Simulation summary

formula; space group; theory; remark; formation energy [eV per atom]
WTi2SiC4; P3m1; HSE; -; 0.01
CuGaSn; F-43m; r2SCAN+rVV10; -; -0.01
Cs2AgRhH6; P-3m1; LAK; -; -0.33
Sr2CaRuO6; I4/m; LDA; doubtful: it includes the strain energy of another functional's geometry; -2.53
Ti2Mg; Cmcm; GGA-PBEsol; -; 0.19
Al6AsN5; P31m; optB86b-vdW; doubtful: it includes the strain energy of another functional's geometry; -1.26
Mn4RhAu3; I4/mmm; SevenNet-0 (machine-learned potential); not the ground state; -0.03
Zr3V3SiAs2; P-62m; HSE; doubtful: it includes the strain energy of another functional's geometry; -1.08
Cd2SnSiAsSb3; P1; r2SCAN+rVV10; -; -0.04
Cd2Hg2ZnSe5; Cm; vdW-DF2; -; -0.39
Rh2Al2Sn; P-3m1; MS-PBEl; -; -0.70
VCu; P4/mmm; TM; -; 0.13
Pb2Mn2S3Te; Pm; optPBE-vdW; -; -0.54
NbMo4Pt2Ru; P-4m2; MACE-MPA-0 (machine-learned potential); -; -0.19
RbTl3Si2Se6; P1; GGA-PBEsol; -; -0.57
HfPdCu; P4/nmm; GGA-PBEsol; -; -0.52
Hf2TiNbN; P4/mmm; SevenNet-0 (machine-learned potential); -; -0.69
YInS2; R-3m; HSE; -; -1.56
LaCeTiAlO6; R3; GGA-PBEsol; -; -3.27
TiV2RuN2; Imm2; r2SCAN+SOC; -; -0.86
Ta2InC; R3m; r2SCAN+rVV10; -; -0.50
ordered K1.5Li1.5P; R-3m; MACE-MPA-0 (machine-learned potential); -; -0.41
FeAlO4; P21/c; GGA-PBEsol; not the ground state; -1.90
TiHfCAs; P-6m2; r2SCAN-L; -; -1.00